Y2Ir3Zn (R-3m, no. 166), neutral Y monovacancy (VY), 24-atom cell, from the pure elements | MACE-MPA-0 (machine-learned potential) | formation energy: 2.33 eV
Ti3AlO (Cmcm, no. 63), neutral Al monovacancy (VAl), 30-atom cell, from the pure elements | PBEsol | formation energy: 2.86 eV
Mn2Fe2Co (I4/mmm), neutral Co-on-Fe antisite, 25-atom cell, from the pure elements | r2SCAN (remark: doubtful: the cells may be in different spin or electronic states, so their differences needn't come from the stated change) | formation energy: -1.43 eV
ordered SnS0.5Se0.5Te (C2/m, no. 12), neutral antisite Se on the Sn sublattice (SeSn) (next to 2 S, 2 Se and 2 Te), 36-atom cell, from the pure elements | MACE-MPA-0 (machine-learned potential) | formation energy: 1.59 eV
La6Ge2Te3S (P-1), neutral La interstitial, 36-atom cell, from the pure elements | HSE06 (remark: doubtful: it includes the strain energy of another functional's geometry) | formation energy: 3.65 eV
ordered NbAs0.125P0.875 (Amm2, no. 38), neutral Nb monovacancy (VNb) (site 4 of 6), 32-atom cell, from the pure elements | HSE06 (remark: doubtful: it includes the strain energy of another functional's geometry) | formation energy: 5.07 eV
Cd3ZnSSe3 (Pm), neutral Se vacancy (site 1 of 3), 32-atom cell, from the pure elements | r2SCAN+D3(BJ) | formation energy: 2.48 eV
ordered ZnS0.75Te0.25 (R3m, no. 160), neutral Zn monovacancy (VZn) (site 4 of 4), 32-atom cell, from the pure elements | PBEsol+D3(BJ) (remark: doubtful: it includes the strain energy of another functional's geometry) | formation energy: 3.08 eV
In5AlPSb5 (P1, no. 1), neutral interstitial O (O_i), 36-atom cell, from the pure elements | SevenNet-l3i5 (machine-learned potential) | formation energy: -1.84 eV
NiCu3 (I4/mmm, no. 139), neutral antisite Cu on the Ni sublattice (CuNi), 32-atom cell, Cu-rich | r2SCAN | formation energy: -0.04 eV
Zr2N2Te (P-3m1, no. 164), neutral antisite Te on the Zr sublattice (TeZr), 30-atom cell, from the pure elements | LDA (remark: doubtful: it includes the strain energy of another functional's geometry) | formation energy: 6.72 eV
Ac3O4I (P4/mmm, no. 123), neutral interstitial Xe (Xe_i), 32-atom cell, from the pure elements | PBEsol | formation energy: 4.04 eV